ZnHfO3 (R3c), on the lattice of ZnTiO3 by r2SCAN meta-GGA → static dielectric constant ε0 15.9